- CuScP2 (100) surface (space group P4/nmm), 3.6 Å thick layer: PBE E_surf 1.06 J/m2
- AlB3N3P (010) surface (space group Cm), 5.6 Å thick layer: PBEsol E_surf 1.09 J/m2
- CoRuSi2 (001) surface (space group P2_1), 13.7 Å thick layer: MACE-MPA-0 (machine-learned potential) E_surf 1.96 J/m2
- Pd2GeSi (space group Pmn21), (100) surface, 6.9 Å film: PBEsol E_surf 1.44 J/m2
- Pd2LaSb2 (100) surface (space group P4/nmm), 7.0 Å thick layer: r2SCAN E_surf 0.84 J/m2
- HfCoSi (space group F-43m), (110) surface, 10.2 Å film: rev-vdW-DF2 (remark: doubtful: it includes the strain energy of another functional's geometry) E_surf 1.95 J/m2
- WHfO4 (010) surface (space group Cmmm), 10.4 Å thick layer: r2SCAN (remark: doubtful: it includes the strain energy of another functional's geometry) E_surf 1.12 J/m2
- α-tungsten disilicide (110) surface, 6.9 Å thick layer: PBEsol (remark: doubtful: it includes the strain energy of another functional's geometry) E_surf 2.53 J/m2
- NiHfSi (110) surface (space group F-43m), 10.1 Å thick layer: PBE (remark: doubtful: it includes the strain energy of another functional's geometry) E_surf 2.35 J/m2
- AlB2-type CrB2 (space group P6/mmm), (11-20) surface, 5.9 Å film: r2SCAN (remark: doubtful: it includes the strain energy of another functional's geometry) E_surf 2.85 J/m2
- InSc2N3 (001) surface (space group Immm), 14.5 Å thick layer: LDA (remark: doubtful: it includes the strain energy of another functional's geometry) E_surf 3.04 J/m2
- orthorhombic lanthanum scandate (100) surface (space group Pnma), 8.6 Å thick layer: SevenNet-l3i5 (machine-learned potential) E_surf 1.00 J/m2
- L11 CuNi (11-20) surface, 6.2 Å thick layer: PET-OMat-S (machine-learned potential) E_surf 2.13 J/m2
- PtRu3 (111) surface (space group Pm-3m), 4.4 Å thick layer: PBE (remark: doubtful: it includes the strain energy of another functional's geometry) E_surf 2.13 J/m2
- pyrite-type palladium diselenide (100) surface, 6.2 Å thick layer: PBE (remark: doubtful: it includes the strain energy of another functional's geometry) E_surf 0.01 J/m2
- HfZrO4 (001) surface (space group P2/c), 7.9 Å thick layer: RPBE (remark: doubtful: it includes the strain energy of another functional's geometry) E_surf 1.00 J/m2
- In2PSb (11-20) surface (space group R3m), 8.8 Å thick layer: MACE-MPA-0 (machine-learned potential) E_surf 0.37 J/m2
- Co2CSe (100) surface (space group Pmn2_1), 7.0 Å thick layer: MACE-MPA-0 (machine-learned potential) E_surf 0.62 J/m2
- PdCoFe2 (110) surface (space group P4/mmm), 5.8 Å thick layer: PBE E_surf 1.98 J/m2
- LiAu3 (111) surface (space group Pm-3m), 6.9 Å thick layer: PET-OMAD-S (machine-learned potential) E_surf 0.91 J/m2
- NiRu (space group P4/mmm), (110) surface, 5.4 Å film: vdW-DF-cx (remark: doubtful: it includes the strain energy of another functional's geometry) E_surf 3.11 J/m2
- VTa2C3 (001) surface (space group Immm), 4.6 Å thick layer: LDA E_surf 4.13 J/m2
- CrSe (chromium(II) selenide) (space group P6_3/mmc), (11-20)-oriented surface, 3.7 Å thick layer: PET-OMat-S (machine-learned potential) (remark: not the ground state) E_surf 0.21 J/m2
- monoclinic HfO2 (space group P21/c), (010) surface, 5.2 Å film: CHGNet 0.3.0 (machine-learned potential) E_surf 1.85 J/m2